Task: estimate the r2SCAN result for TlGeTaS5 (space group P-1).
Answer: number of electrons in occupied 6s states per Tl atom 1.9, Tl 6s-band center vs. VBM (occupied states) -3.87 eV, number of electrons in occupied 6p states per Tl atom 0.8, number of electrons in occupied 4s states per Ge atom 1.2, Ge 4s-band center vs. VBM (occupied states) -9.64 eV and number of electrons in occupied 4p states per Ge atom 2.2

Task: estimate the r2SCAN result for AuO(OH) (space group P-1).
Answer: number of electrons in occupied 5d states per Au atom 8.8, Au 5d-band center vs. VBM (occupied states) -4.15 eV, number of electrons in occupied 2p states per O atom 4.9, O 2p-band center vs. VBM (occupied states) -4.10 eV, number of electrons in occupied 1s states per H atom 0.3 and H 1s-band center vs. VBM (occupied states) -7.63 eV

Q: What does r2SCAN give for InRuO$_4$ (space group P2$_1$/c)?
A: The number of electrons in occupied 2p states per O atom is 4.8 and the O 2p-band center vs. VBM (occupied states) is -3.20 eV.

Q: What does r2SCAN give for InPO$_4$ (space group Pnma)?
A: The number of electrons in occupied 2p states per O atom is 5.0 and the O 2p-band center vs. VBM (occupied states) is -2.62 eV.

Task: estimate the r2SCAN result for BaAu2GaSn (space group I-4m2).
Answer: number of electrons in occupied 4p states per Ga atom 2.3, DOS-weighted average of E − E$_F$ over occupied Ga 4p states -3.05 eV, number of electrons in occupied 5s states per Sn atom 1.6, DOS-weighted average of E − E$_F$ over occupied Sn 5s states -7.28 eV, number of electrons in occupied 5p states per Sn atom 3.0 and DOS-weighted average of E − E$_F$ over occupied Sn 5p states -3.07 eV

Task: estimate the r²SCAN+rVV10 result for Ba2Pd2Bi (space group C2/c).
Answer: number of electrons in occupied 5p states per Ba atom 6.0, DOS-weighted average of E − E$_F$ over occupied Ba 5p states -13.74 eV, number of electrons in occupied 4d states per Pd atom 9.6, DOS-weighted average of E − E$_F$ over occupied Pd 4d states -2.51 eV, number of electrons in occupied 6s states per Bi atom 1.8 and DOS-weighted average of E − E$_F$ over occupied Bi 6s states -10.74 eV

Q: What does r2SCAN give for LaCr$_4$Al$_8$ (space group I4/mmm)?
A: The number of electrons in occupied 5d states per La atom is 2.5, the DOS-weighted average of E − E$_F$ over occupied La 5d states is -2.55 eV, the number of electrons in occupied 4f states per La atom is 0.2, the DOS-weighted average of E − E$_F$ over occupied La 4f states is -1.80 eV, the number of electrons in occupied 3d states per Cr atom is 5.1 and the DOS-weighted average of E − E$_F$ over occupied Cr 3d states is -2.46 eV.

Q: What does r2SCAN give for Sc$_2$ZrInN (space group P4/mmm)?
A: The number of electrons in occupied 3d states per Sc atom is 1.8, the DOS-weighted average of E − E$_F$ over occupied Sc 3d states is -2.33 eV, the number of electrons in occupied 4d states per Zr atom is 2.9, the DOS-weighted average of E − E$_F$ over occupied Zr 4d states is -2.41 eV, the number of electrons in occupied 5s states per In atom is 1.2 and the DOS-weighted average of E − E$_F$ over occupied In 5s states is -6.56 eV.

Q: What does r2SCAN give for La$_2$CrO$_2$Se$_2$ (space group P-1)?
A: The number of electrons in occupied 5d states per La atom is 1.3, the La 5d-band center vs. VBM (occupied states) is -4.28 eV, the number of electrons in occupied 4f states per La atom is 0.2, the La 4f-band center vs. VBM (occupied states) is -3.48 eV, the number of electrons in occupied 3d states per Cr atom is 4.5 and the Cr 3d-band center vs. VBM (occupied states) is -1.74 eV.

Q: What does r2SCAN give for MgMn2S4 (space group I41/amd)?
A: The number of electrons in occupied 3d states per Mn atom is 5.2, the Mn 3d-band center vs. VBM (occupied states) is -3.23 eV, the number of electrons in occupied 3p states per S atom is 5.0 and the S 3p-band center vs. VBM (occupied states) is -3.01 eV.

Task: estimate the r2SCAN result for Zr6PdAs2 (space group P-62m).
Answer: number of electrons in occupied 4d states per Zr atom 3.1, DOS-weighted average of E − E$_F$ over occupied Zr 4d states -1.76 eV, number of electrons in occupied 4d states per Pd atom 9.0, DOS-weighted average of E − E$_F$ over occupied Pd 4d states -4.36 eV, number of electrons in occupied 4s states per As atom 1.5 and DOS-weighted average of E − E$_F$ over occupied As 4s states -11.63 eV

Q: What does r2SCAN give for Hf2TiNbC4 (space group P2/m)?
A: The number of electrons in occupied 5d states per Hf atom is 2.8, the number of electrons in occupied 3d states per Ti atom is 2.6, the DOS-weighted average of E − E$_F$ over occupied Ti 3d states is -3.34 eV, the number of electrons in occupied 4d states per Nb atom is 3.8, the number of electrons in occupied 2p states per C atom is 3.3 and the DOS-weighted average of E − E$_F$ over occupied C 2p states is -3.57 eV.

Task: estimate the r²SCAN+rVV10 result for Bi$_2$Te$_3$ (space group Pnma).
Answer: number of electrons in occupied 6s states per Bi atom 2.0, Bi 6s-band center vs. VBM (occupied states) -10.85 eV, number of electrons in occupied 6p states per Bi atom 2.6, number of electrons in occupied 5s states per Te atom 1.9, Te 5s-band center vs. VBM (occupied states) -10.66 eV and number of electrons in occupied 5p states per Te atom 4.3

Q: What does r2SCAN give for Mn5Co6As (space group Immm)?
A: The number of electrons in occupied 4p states per As atom is 3.8 and the DOS-weighted average of E − E$_F$ over occupied As 4p states is -5.40 eV.

Task: estimate the r2SCAN result for TlYP$_2$S$_6$ (space group P2$_1$).
Answer: number of electrons in occupied 6s states per Tl atom 2.0, Tl 6s-band center vs. VBM (occupied states) -3.66 eV, number of electrons in occupied 6p states per Tl atom 0.8, number of electrons in occupied 4d states per Y atom 1.7, number of electrons in occupied 3p states per P atom 2.9 and number of electrons in occupied 3p states per S atom 4.6

Q: What does r2SCAN give for Zr2Zn (space group Cmcm)?
A: The number of electrons in occupied 4d states per Zr atom is 3.3, the DOS-weighted average of E − E$_F$ over occupied Zr 4d states is -1.41 eV, the number of electrons in occupied 3d states per Zn atom is 9.9 and the DOS-weighted average of E − E$_F$ over occupied Zn 3d states is -7.03 eV.

Q: What does r2SCAN give for Sr$_2$Au$_4$Ge$_3$Si (space group P-4m2)?
A: The number of electrons in occupied 5d states per Au atom is 9.6, the DOS-weighted average of E − E$_F$ over occupied Au 5d states is -5.20 eV, the number of electrons in occupied 4s states per Ge atom is 1.7, the DOS-weighted average of E − E$_F$ over occupied Ge 4s states is -8.56 eV, the number of electrons in occupied 4p states per Ge atom is 3.3 and the DOS-weighted average of E − E$_F$ over occupied Ge 4p states is -3.23 eV.

Q: What does r2SCAN give for La$_2$Sc$_2$Si$_2$N (space group I4/mmm)?
A: The number of electrons in occupied 3p states per Si atom is 3.2, the DOS-weighted average of E − E$_F$ over occupied Si 3p states is -1.92 eV, the number of electrons in occupied 2p states per N atom is 4.1 and the DOS-weighted average of E − E$_F$ over occupied N 2p states is -3.83 eV.

Q: What does r2SCAN give for Zr$_6$IrGe$_2$ (space group P-62m)?
A: The number of electrons in occupied 4p states per Ge atom is 3.1 and the DOS-weighted average of E − E$_F$ over occupied Ge 4p states is -2.58 eV.

Task: estimate the r2SCAN result for BaPt$_6$Sb$_4$ (space group I-42m).
Answer: number of electrons in occupied 5p states per Sb atom 3.4 and DOS-weighted average of E − E$_F$ over occupied Sb 5p states -4.13 eV

Task: estimate the r2SCAN result for La$_3$NiIn$_{11}$ (space group P4/mmm).
Answer: number of electrons in occupied 5d states per La atom 2.5, DOS-weighted average of E − E$_F$ over occupied La 5d states -2.21 eV, number of electrons in occupied 4f states per La atom 0.1, DOS-weighted average of E − E$_F$ over occupied La 4f states -1.20 eV, number of electrons in occupied 3d states per Ni atom 8.9 and DOS-weighted average of E − E$_F$ over occupied Ni 3d states -1.84 eV

Q: What does r²SCAN+rVV10 give for C4H9CdCl3N2O (space group P21/c)?
A: The number of electrons in occupied 2p states per N atom is 3.6, the N 2p-band center vs. VBM (occupied states) is -6.29 eV, the number of electrons in occupied 1s states per H atom is 0.5, the H 1s-band center vs. VBM (occupied states) is -6.07 eV, the number of electrons in occupied 4d states per Cd atom is 10 and the Cd 4d-band center vs. VBM (occupied states) is -6.49 eV.

Task: estimate the r2SCAN result for Sr$_6$Au$_2$P (space group Pnnm).
Answer: number of electrons in occupied 5d states per Au atom 9.9, DOS-weighted average of E − E$_F$ over occupied Au 5d states -4.78 eV, number of electrons in occupied 3p states per P atom 5.0 and DOS-weighted average of E − E$_F$ over occupied P 3p states -2.18 eV

Task: estimate the r2SCAN result for SrPt$_4$Ga$_2$Al (space group R-3m).
Answer: number of electrons in occupied 5d states per Pt atom 9.1, DOS-weighted average of E − E$_F$ over occupied Pt 5d states -3.57 eV, number of electrons in occupied 4s states per Ga atom 1.2, DOS-weighted average of E − E$_F$ over occupied Ga 4s states -7.01 eV, number of electrons in occupied 4p states per Ga atom 2.3 and DOS-weighted average of E − E$_F$ over occupied Ga 4p states -3.61 eV

Task: estimate the r2SCAN result for CrRh$_2$Te$_4$ (space group C2/m).
Answer: number of electrons in occupied 5p states per Te atom 4.2 and DOS-weighted average of E − E$_F$ over occupied Te 5p states -3.87 eV

Task: estimate the r²SCAN+rVV10 result for YBi$_5$ (space group Cmmm).
Answer: number of electrons in occupied 4d states per Y atom 2.2, DOS-weighted average of E − E$_F$ over occupied Y 4d states -2.65 eV, number of electrons in occupied 6s states per Bi atom 1.9, DOS-weighted average of E − E$_F$ over occupied Bi 6s states -11.03 eV, number of electrons in occupied 6p states per Bi atom 3.1 and DOS-weighted average of E − E$_F$ over occupied Bi 6p states -2.92 eV

Task: estimate the r2SCAN result for Ti$_5$VMn$_4$ (space group P4/mmm).
Answer: number of electrons in occupied 3d states per Ti atom 3.0, DOS-weighted average of E − E$_F$ over occupied Ti 3d states -1.64 eV, number of electrons in occupied 3d states per V atom 3.9, DOS-weighted average of E − E$_F$ over occupied V 3d states -1.55 eV, number of electrons in occupied 3d states per Mn atom 5.8 and DOS-weighted average of E − E$_F$ over occupied Mn 3d states -2.09 eV

Q: What does r2SCAN give for beta-Bi$_2$O$_3$?
A: The number of electrons in occupied 6s states per Bi atom is 1.7, the Bi 6s-band center vs. VBM (occupied states) is -8.07 eV, the number of electrons in occupied 6p states per Bi atom is 1.4, the Bi 6p-band center vs. VBM (occupied states) is -3.25 eV, the number of electrons in occupied 2p states per O atom is 5.0 and the O 2p-band center vs. VBM (occupied states) is -2.25 eV.

Q: What does r²SCAN+rVV10 give for C10H8I2N2Zn (space group C2/c)?
A: The number of electrons in occupied 2p states per N atom is 3.7, the N 2p-band center vs. VBM (occupied states) is -4.94 eV, the number of electrons in occupied 1s states per H atom is 0.7, the H 1s-band center vs. VBM (occupied states) is -6.14 eV, the number of electrons in occupied 3d states per Zn atom is 10 and the Zn 3d-band center vs. VBM (occupied states) is -5.40 eV.

Q: What does r2SCAN give for Cu2BiYO2S2 (space group P4mm)?
A: The number of electrons in occupied 3d states per Cu atom is 9.8, the Cu 3d-band center vs. VBM (occupied states) is -2.02 eV, the number of electrons in occupied 2p states per O atom is 4.9, the O 2p-band center vs. VBM (occupied states) is -4.31 eV, the number of electrons in occupied 3p states per S atom is 5.0 and the S 3p-band center vs. VBM (occupied states) is -3.79 eV.

Q: What does r²SCAN+rVV10 give for K$_3$Er$_2$YS$_6$ (space group C2/m)?
A: The number of electrons in occupied 3p states per K atom is 6.0, the K 3p-band center vs. VBM (occupied states) is -12.76 eV, the number of electrons in occupied 5d states per Er atom is 1.8, the number of electrons in occupied 4d states per Y atom is 1.7, the number of electrons in occupied 3p states per S atom is 4.9 and the S 3p-band center vs. VBM (occupied states) is -1.50 eV.

Task: estimate the r²SCAN+rVV10 result for ScI4 (space group P-1).
Answer: number of electrons in occupied 3d states per Sc atom 1.7, number of electrons in occupied 5p states per I atom 5.2 and I 5p-band center vs. VBM (occupied states) -1.69 eV